Calculated properties

Cu₁₂Hg₅BeSn₆Se₁₈S₆ (P1, triclinic) was studied in r2SCANh, where its formation energy equals -0.41 eV per atom.

Ba₃ScRhAsO₄ (P4/nmm, tetragonal) was studied in r2SCAN+rVV10, where its net magnetic moment equals 0.00 μB per atom.

Within HSE06, Sr₂EuBiO₆ (P2₁/c, monoclinic) is found to have a calculated least direct gap of 3.55 eV.

Within r2SCAN+rVV10, Cu₂HfTe₄ (R3̄m, rhombohedral) is found to have a formation energy of -0.41 eV per atom.

Within r2SCAN, chalcopyrite MgSiN2 (I-42d) is found to have a net magnetic moment of 0.00 μB per atom.

The (100) surface of TlBiTiO4 (P21/c) (against: CdTe) was studied in band alignment (HSE06, as a correction to r2SCAN), where its barrier for electrons from CdTe by HSE06 equals 2.55 eV, its barrier for holes from CdTe by HSE06 equals -0.43 eV and its limiting barrier from CdTe by HSE06 equals -0.43 eV.

Within r2SCAN, Co4Al5Si (P3m1) (remark: the magnetic order is undecided) is found to have a net magnetic moment of 0.11 μB per atom.

Within r2SCAN+rVV10, the BaNiO₂(010) surface (Cmcm, orthorhombic) (treated as non-magnetic) is found to have an ionization potential of 1.44 eV.